Calculations on L12 Fe3Pt in Pm-3m with PET-OMATPES (a learned potential that was trained on r2SCAN), at its own relaxed structure and not DFT's yield a formation energy from the elements of -0.16 eV per atom.

Calculations on CsGdZnTe3 in Cmcm with BLYP yield a formation energy from the elements of -1.20 eV per atom.

Calculations on NaYbP2S6 in P-1 with rVV10 yield a formation energy from the elements of -0.84 eV per atom.

With SCAN, we obtain for olivine-type Mg2GeSe4 a formation energy from the elements of -0.96 eV per atom.